DFT results

r²SCAN predicts that Sc4SbS3 (P63/mmc) has an elongation of the Wulff shape of 1.15, a flatness of the Wulff construction of 1, an area fraction of the dominant facet family in the Wulff shape of 39 %, a ⟨γ⟩_Wulff of 0.91 J/m², a ΔEf (5 nm particle) of -1.700 eV/atom and a particle sphericity from the Wulff construction of 0.94.